Task: estimate the PBE+D3(BJ) result for Sn2S2TeSe (space group P3m1, No. 156) (2:2 superlattice).
Answer: D_calc 5.573 g/cm3, average distance from each atom to its closest neighbor 2.693 Å, unit cell dimension a 3.797 Å, length of lattice vector c 24.25 Å, average distance from Se to its 3 nearest neighbors 2.711 Å and average distance from Te to its 3 nearest neighbors 2.919 Å

Q: What does PBE give for Ti2Ta2CN (space group Cmm2) (2 + 2 superlattice)?
A: The D_calc is 10.06 g/cm3, the average distance from each atom to its closest neighbor is 2.109 Å, the unit cell dimension a is 7.069 Å, the b-axis length is 7.260 Å, the length of lattice vector c is 6.222 Å and the average distance from N to its 6 nearest neighbors is 2.124 Å.

Q: What does SevenNet-l3i5+D3(BJ) (machine-learned potential) give for a two-dimensional structure of BiSbSeTe2?
A: The formation enthalpy is -0.18 eV atom⁻¹.

Q: What does r2SCAN give for Ag2PdSn (space group Pmn21) (remark: doubtful: it includes the strain energy of another functional's geometry)?
A: The formation enthalpy is -0.16 eV atom⁻¹.

Q: What does rev-vdW-DF2 give for Mn2S2TeSe (space group Pm, No. 6) (1:1 superlattice)?
A: The average distance from Se to its 3 nearest neighbors is 2.451 Å and the average distance from Te to its 3 nearest neighbors is 2.668 Å.

Q: What does PBE give for Cs2AgAuO2 (space group C2/m, No. 12) (1:1 superlattice)?
A: The mean atomic volume is 32.7 Å³ per atom.

Q: What does PET-MAD-S 1.6+D3(BJ) (machine-learned potential) give for Al2AsPS4Se4 (space group P-4, No. 81) (2:2 superlattice)?
A: The formation enthalpy is -0.55 eV atom⁻¹.

Task: estimate the PBEsol result for ZnGeAsP (space group I2_12_12_1, No. 24) (1:1 superlattice).
Answer: orientationally averaged effective hole mass (harmonic average) 0.121 m_e

Q: What does HSE06 give for a two-dimensional structure of MoSeTe (180°-twisted bilayer, Se-on-Te stacking)?
A: The theoretical smallest direct gap is 1.305 eV.

Task: estimate the PBEsol+D3 result for La2AlGaO6 (space group P4/mmm) (1 + 1 superlattice).
Answer: conduction-band effective mass 0.53 m_e

Q: What does PBE give for PtPdTe4 (space group P2/m)?
A: The density of states N(E) averaged over approximately E_F ± 0.4 eV is 0.438 states/eV per atom.

Task: estimate the revPBE result for C15 YIr2 (space group Fd-3m, No. 227).
Answer: density of states N(E) averaged over approximately E_F ± 0.4 eV 0.700 states/eV per atom

Q: What does SCAN give for a sheet of GaS (two layers, parallel, S over Ga)?
A: The ionization potential (IP) is 6.19 eV.

Task: estimate the PBEsol result for CsSnBrCl2 perovskite (space group P4/mmm, No. 123).
Answer: elastic stiffness constant C44 4.55 GPa and ω_max(Γ) of the simulation cell 74.36 cm⁻¹

Q: What does r2SCAN give for ZrSnS3Te (space group P2) (2 + 2 superlattice)?
A: The mean atomic volume is 33.0 Å³ per atom.

Task: estimate the MACE-MPA-0+D3(BJ) (machine-learned potential) result for a two-dimensional structure of molybdenum diselenide (bilayer, parallel stacking, Se over Se).
Answer: interlayer binding energy of the bilayer 0.313 J/m^2